Task: estimate the DD-PBE0 result for molecular N2 trapped interstitially in an amorphous In/Ga/Zn oxide, In:Ga:Zn = 3:1:1 (Fermi level at the conduction band minimum, against N2 gas) (remark: a learned potential made the glass; not checked against measurements; without dispersion).
Answer: std. dev. of E_form over sites bordering voids at charge 0 0.44 eV

Task: estimate the DD-PBE0 result for molecular N2 trapped interstitially in an amorphous In/Ga/Zn oxide, In:Ga:Zn = 2:1:3 (Fermi level at the conduction band minimum, against N2 gas) (remark: a learned potential made the glass; not checked against measurements; without dispersion).
Answer: std. dev. of E_form over sites bordering voids at charge 0 0.58 eV

Q: What does r²SCAN give for molecular N2 trapped interstitially in an amorphous In/Ga/Zn oxide, In:Ga:Zn = 3:2:1 (Fermi level at the conduction band minimum, against N2 gas) (remark: a learned potential made the glass; not checked against measurements; without dispersion)?
A: The std. dev. of E_form over sites bordering voids at charge 0 is 0.43 eV.

Q: What does r²SCAN give for (O2)_i in a-InZnO (In:Zn = 1:3) (Fermi level at the conduction band minimum, against O2 gas) (remark: a learned potential made the glass; not checked against measurements, and a related check on crystals missed; without dispersion)?
A: The std. dev. of E_form over sites bordering voids at charge 0 is 0.42 eV, the std. dev. of E_form over sites bordering voids at charge -1 is 0.34 eV and the std. dev. of E_form over sites bordering voids at charge -2 is 0.24 eV.

Task: estimate the DD-PBE0 result for interstitial N2 in low-density a-InGaZnO4 (4.75 g/cm³) (Fermi level at the conduction band minimum, against N2 gas) (remark: a learned potential made the glass; not checked against measurements; without dispersion).
Answer: std. dev. of E_form over sites bordering voids at charge 0 0.05 eV

Q: What does DD-PBE0 give for molecular O2 trapped interstitially in an amorphous In/Ga/Zn oxide, In:Ga:Zn = 10:1:1 (Fermi level at the conduction band minimum, against O2 gas) (remark: a learned potential made the glass; not checked against measurements, and a related check on crystals missed; without dispersion)?
A: The std. dev. of E_form over sites bordering voids at charge 0 is 0.43 eV, the std. dev. of E_form over sites bordering voids at charge -1 is 0.21 eV and the std. dev. of E_form over sites bordering voids at charge -2 is 0.32 eV.

Q: What does HSE06 (relaxed in HSE06) give for an interstitial N2 molecule in amorphous In-Ga oxide (In:Ga = 1:2) (Fermi level at the conduction band minimum, against N2 gas) (remark: a learned potential made the glass; not checked against measurements; without dispersion)?
A: The std. dev. of E_form over sites bordering voids at charge 0 is 0.40 eV.

Q: What does HSE06 (relaxed in HSE06) give for one added water molecule (whole or as two hydroxyls) in amorphous In-Ga oxide (In:Ga = 1:1) (Fermi level at the conduction band minimum, against water vapour) (remark: a learned potential made the glass; not checked against measurements, and a related check on crystals missed; without dispersion)?
A: The standard deviation over sites beside voids of the formation energy (charge 0, as two hydroxyls) is 0.23 eV and the standard deviation over sites beside voids of the formation energy (charge 0, as a whole molecule) is 0.29 eV.

Q: What does HISS give for molecular O2 trapped interstitially in an amorphous In/Ga/Zn oxide, In:Ga:Zn = 2:1:1 (Fermi level at the conduction band minimum, against O2 gas) (remark: a learned potential made the glass; not checked against measurements, and a related check on crystals missed; without dispersion)?
A: The std. dev. of E_form over sites bordering voids at charge 0 is 0.54 eV, the std. dev. of E_form over sites bordering voids at charge -1 is 0.31 eV and the std. dev. of E_form over sites bordering voids at charge -2 is 0.39 eV.

Q: What does r²SCAN give for molecular H2 trapped interstitially in an amorphous In/Ga/Zn oxide, In:Ga:Zn = 1:3:6 (Fermi level at the conduction band minimum, against H2 gas) (remark: a learned potential made the glass; not checked against measurements)?
A: The standard deviation in the energy of formation of non-dissociated H2 across sites adjoining voids (net charge 0) is 0.10 eV.

Task: estimate the DD-PBE0 result for an interstitial O2 molecule in amorphous In-Zn oxide (In:Zn = 1:1) (Fermi level at the conduction band minimum, against O2 gas) (remark: a learned potential made the glass; not checked against measurements, and a related check on crystals missed; without dispersion).
Answer: std. dev. of E_form over sites bordering voids at charge 0 0.63 eV, std. dev. of E_form over sites bordering voids at charge -1 0.29 eV and std. dev. of E_form over sites bordering voids at charge -2 0.19 eV

Task: estimate the HSE06 (relaxed in HSE06) result for molecular H2 trapped interstitially in an amorphous In/Ga/Zn oxide, In:Ga:Zn = 1:2:1 (Fermi level at the conduction band minimum, against H2 gas) (remark: a learned potential made the glass; not checked against measurements).
Answer: standard deviation in the energy of formation of non-dissociated H2 across sites adjoining voids (net charge 0) 0.10 eV

Q: What does r²SCAN give for an interstitially incorporated H2 molecule in amorphous-phase Ga2O3 (Fermi level at the conduction band minimum, against H2 gas) (remark: a learned potential made the glass; not checked against measurements)?
A: The standard deviation in the energy of formation of non-dissociated H2 across sites adjoining voids (net charge 0) is 0.14 eV.

Task: estimate the HSE06 (relaxed in HSE06) result for an interstitial N2 molecule in amorphous In-Ga-Zn oxide (In:Ga:Zn = 3:1:2) (Fermi level at the conduction band minimum, against N2 gas) (remark: a learned potential made the glass; not checked against measurements; without dispersion).
Answer: std. dev. of E_form over sites bordering voids at charge 0 0.72 eV

Q: What does r²SCAN give for (N2)_i in a-InZnO (In:Zn = 5:1) (Fermi level at the conduction band minimum, against N2 gas) (remark: a learned potential made the glass; not checked against measurements; without dispersion)?
A: The std. dev. of E_form over sites bordering voids at charge 0 is 0.37 eV.

Task: estimate the DD-PBE0 result for (N2)_i in a-InZnO (In:Zn = 1:2) (Fermi level at the conduction band minimum, against N2 gas) (remark: a learned potential made the glass; not checked against measurements; without dispersion).
Answer: std. dev. of E_form over sites bordering voids at charge 0 0.49 eV

Task: estimate the HSE06 (relaxed in HSE06) result for molecular N2 trapped interstitially in an amorphous In/Ga/Zn oxide, In:Ga:Zn = 1:4:1 (Fermi level at the conduction band minimum, against N2 gas) (remark: a learned potential made the glass; not checked against measurements; without dispersion).
Answer: std. dev. of E_form over sites bordering voids at charge 0 0.48 eV

Task: estimate the HSE result for molecular N2 trapped interstitially in an amorphous In/Ga/Zn oxide, In:Ga:Zn = 2:1:2 (Fermi level at the conduction band minimum, against N2 gas) (remark: a learned potential made the glass; not checked against measurements; without dispersion).
Answer: std. dev. of E_form over sites bordering voids at charge 0 0.50 eV

Task: estimate the HSE result for one added water molecule (whole or as two hydroxyls) in amorphous In-Ga-Zn oxide (In:Ga:Zn = 1:3:2) (Fermi level at the conduction band minimum, against water vapour) (remark: a learned potential made the glass; not checked against measurements, and a related check on crystals missed; without dispersion).
Answer: standard deviation over sites beside voids of the formation energy (charge 0, as two hydroxyls) 0.28 eV and standard deviation over sites beside voids of the formation energy (charge 0, as a whole molecule) 0.20 eV

Task: estimate the HISS result for (H2)_i in a-GaZnO (Ga:Zn = 1:5) (Fermi level at the conduction band minimum, against H2 gas) (remark: a learned potential made the glass; not checked against measurements).
Answer: standard deviation in the energy of formation of non-dissociated H2 across sites adjoining voids (net charge 0) 0.10 eV

Task: estimate the r²SCAN result for (N2)_i in a-InGaO (In:Ga = 2:1) (Fermi level at the conduction band minimum, against N2 gas) (remark: a learned potential made the glass; not checked against measurements; without dispersion).
Answer: std. dev. of E_form over sites bordering voids at charge 0 0.61 eV

Task: estimate the HISS result for molecular O2 trapped interstitially in an amorphous In/Ga/Zn oxide, In:Ga:Zn = 5:1:6 (Fermi level at the conduction band minimum, against O2 gas) (remark: a learned potential made the glass; not checked against measurements, and a related check on crystals missed; without dispersion).
Answer: std. dev. of E_form over sites bordering voids at charge 0 0.24 eV, std. dev. of E_form over sites bordering voids at charge -1 0.25 eV and std. dev. of E_form over sites bordering voids at charge -2 0.34 eV

Task: estimate the DD-PBE0 result for (H2)_i in a-GaZnO (Ga:Zn = 2:1) (Fermi level at the conduction band minimum, against H2 gas) (remark: a learned potential made the glass; not checked against measurements).
Answer: standard deviation in the energy of formation of non-dissociated H2 across sites adjoining voids (net charge 0) 0.09 eV

Q: What does HSE give for one extra H2O molecule (intact or dissociated into two OH groups) in amorphous In-Ga-Zn-O (In:Ga:Zn = 4:2:3) (Fermi level at the conduction band minimum, against water vapour) (remark: a learned potential made the glass; not checked against measurements, and a related check on crystals missed; without dispersion)?
A: The standard deviation over sites beside voids of the formation energy (charge 0, as two hydroxyls) is 0.34 eV and the standard deviation over sites beside voids of the formation energy (charge 0, as a whole molecule) is 0.21 eV.